Ga2RhCa3 (#62)
functional: r2SCAN
Bader partial charge averaged over Ca sites: 1.33 e
Bader partial charge averaged over Rh sites: -1.62 e
Bader partial charge averaged over Ga sites: -1.18 e

Al3GaLa3 (#12)
functional: r2SCAN
Bader partial charge averaged over La sites: 1.17 e
Bader partial charge averaged over Ga sites: -1.43 e
Bader partial charge averaged over Al sites: -0.69 e

IrNi3Sc2Ge4 (#115)
functional: r2SCAN
closest Ni–Ge contact distance: 2.25 Å
closest Ir–Ge contact distance: 2.43 Å
closest Sc–Ge contact distance: 2.96 Å

Cs3SmHo2S6 (C2/m)
functional: r2SCAN+rVV10
number of electrons in occupied 5p states per Cs atom: 6.0
normalized first moment of the occupied Cs 5p projected density of states about the VBM: -7.98 eV
number of electrons in occupied 5d states per Sm atom: 1.8
number of electrons in occupied 5d states per Ho atom: 1.8
number of electrons in occupied 3p states per S atom: 4.9
normalized first moment of the occupied S 3p projected density of states about the VBM: -1.37 eV

Sc3NiPt2In3 (P-62m)
functional: r2SCAN
perceptual lightness L*: 79
a*: 1
colour coordinate b*: 6
C*: 6

Y6As3PSe2 (#12)
functional: r2SCAN
remark: metallic, and in good metals electrons carry most of the heat
ratio of bulk modulus to shear modulus: 1.47
longitudinal wave velocity: 5.42 km s⁻¹
vt: 3.24 km s⁻¹
Debye velocity: 3.58 km s⁻¹
Debye temperature (ΘD): 369 K
minimum lattice thermal conductivity: 0.79 W/(m·K)

C13H17BrO5S (#4)
functional: r2SCAN+rVV10
E_f: -0.31 eV atom⁻¹

C20H12FeN8Pd (P-1)
functional: r2SCAN+rVV10
elastic modulus c11: 73.9 GPa
elastic modulus c12: 56.6 GPa
elastic modulus c13: 2.0 GPa
elastic modulus c22: 70.4 GPa
elastic modulus c23: 1.5 GPa
elastic modulus c33: 39.6 GPa

ordered Ba0.5Sr0.5Cu (#186)
functional: r2SCAN+rVV10
elastic modulus c11: 48.7 GPa
elastic modulus c12: 20.3 GPa
elastic modulus c13: 10.7 GPa
elastic modulus c33: 31.7 GPa
elastic modulus c44: 5.0 GPa

Y8CTe4S3 (R-3m)
functional: HSE06
computed band-gap energy: 0.00 eV

Ca2AgNaBr6 (#146)
functional: r2SCAN+rVV10
energy above the hull (EAH): 20 meV atom⁻¹
atomization energy per atom: 3.57 eV atom⁻¹
calculated density: 3.86 g/cc

IrRaK2O4 (#119)
functional: r2SCAN
Néel transition temperature: 6.6 K
mean-field transition temperature TMF: 15 K
ΘCW: -45 K
bandwidth of the spin-wave dispersion: 5.0 meV
highest magnon speed: 2.7 km s⁻¹

NiTbGe2 (#63)
functional: r2SCAN
ρλ product along the least favorable axis: 23.9 ×10⁻¹⁶ Ω m²

Ga2Ag3La (#65)
functional: r2SCAN
Re(ε) at 633 nm: -6.5
ε2 at 633 nm: 18

AlNi9B8 (#63)
functional: r2SCAN
electric field gradient Vzz at Al: 1.08 ×10²¹ V/m²
asymmetry parameter η of the Al EFG tensor: 0.02
Al quadrupolar coupling constant CQ (absolute value): 3.83 MHz
maximum aluminum nuclear quadrupole resonance (NQR) frequency: 1.15 MHz

BiSn8Ba2 (#2)
functional: r2SCAN
orbital-resolved DOS at EF for Ba 5d (eV⁻¹ per Ba atom): 0.33
orbital-resolved DOS at EF for Sn 5s (eV⁻¹ per Sn atom): 0.073
orbital-resolved DOS at EF for Sn 5p (eV⁻¹ per Sn atom): 0.32
orbital-resolved DOS at EF for Bi 6s (eV⁻¹ per Bi atom): 0.032
orbital-resolved DOS at EF for Bi 6p (eV⁻¹ per Bi atom): 0.47

CuHf2BaP4 (#63)
functional: r2SCAN
electric field gradient Vzz at Ba: -3.80 ×10²¹ V/m²
asymmetry parameter η of the Ba EFG tensor: 0.48
Ba quadrupolar coupling constant CQ (absolute value): 21.7 MHz
maximum barium nuclear quadrupole resonance (NQR) frequency: 11.2 MHz
electric field gradient Vzz at Hf: 2.35 ×10²¹ V/m²
asymmetry parameter η of the Hf EFG tensor: 0.39

FeCa4N4 (#73)
functional: r2SCAN
Bader partial charge averaged over Ca sites: 1.44 e
Bader partial charge averaged over Fe sites: 0.93 e
Bader partial charge averaged over N sites: -1.67 e

K2CeAs2O6 (P-3m1)
functional: HSE06
computed minimum direct band gap: 3.03 eV
computed fundamental gap including spin–orbit effects: 2.95 eV

CoAs2O4 (#84)
functional: r2SCAN+U
computed minimum direct band gap: 3.00 eV

AlPtTi (#190)
functional: r2SCAN
average Bader volume of Ti: 10.2 Å³
average Bader volume of Pt: 30.0 Å³
average Bader volume of Al: 7.3 Å³

MnP2S6 (#15)
functional: r2SCAN shifted to the HSE06 gap
RI at 589 nm (24° from the c axis): 2.46
nb(589 nm): 2.55
index of refraction at 51° to the a-axis for a wavelength of 589 nm: 2.59

CaV2(P2O7)2 (P-1)
functional: r2SCAN+U
elastic modulus c44: 57.9 GPa
elastic modulus c55: 74.5 GPa
elastic modulus c66: 38.1 GPa
elastic modulus c14: 3.5 GPa
elastic modulus c15: -28.5 GPa
elastic modulus c16: 8.8 GPa

La2RhGa5 (Cmcm)
functional: r2SCAN
perceptual lightness L*: 80
a*: 2
colour coordinate b*: 0.00
C*: 2